Computed values

monoclinic strontium molybdenum oxide (Sr$_{3}$MoO$_{6}$) (P2$_{1}$/c) was studied in hybrid DFT (HSE06), where its E$_{form}$ equals -2.64 eV atom⁻¹.

Within DFT (r2SCAN), tetragonal Ba$_{4}$BiAsO (I4mm) is found to have an E$_{form}$ of -1.75 eV atom⁻¹.

Within DFT (r2SCAN), Tm5Al2O2 (Imma) is found to have an E$_{form}$ of -1.60 eV atom⁻¹.

tetragonal In$_{4}$SbTe$_{3}$ (I4/mmm) was studied in DFT (r2SCAN), where its E$_{form}$ equals -0.34 eV atom⁻¹.

Within r2SCAN+rVV10, Y4GeTe3 (Cmmm) is found to have an E$_{form}$ of -1.53 eV atom⁻¹.

Within DFT (r2SCAN), SrIn5 (P6/mmm) is found to have an E$_{form}$ of -0.30 eV atom⁻¹.

Within DFT (r2SCAN), monoclinic SrLaZnRuO$_{6}$ (Pc) is found to have an E$_{form}$ of -2.39 eV atom⁻¹.

Within DFT (r2SCAN), Na3CrF6 (P21/c) is found to have an E$_{form}$ of -3.10 eV atom⁻¹.

Within DFT (r2SCAN), orthorhombic lithium molybdenum oxide (Li$_{3}$MoO$_{4}$) (Pmmn) is found to have an E$_{form}$ of -2.25 eV atom⁻¹.

Within r2SCANh, tetragonal BST 50/50 (P4/mmm) is found to have an E$_{form}$ of -3.45 eV atom⁻¹.

tetragonal BeCdGe$_{2}$As$_{4}$ (I$\bar{4}$2m) was studied in r2SCAN+rVV10, where its E$_{form}$ equals -0.14 eV atom⁻¹.

Within DFT (r2SCAN), cubic perovskite SrCoO3 (Pm-3m) is found to have an E$_{form}$ of -1.94 eV atom⁻¹.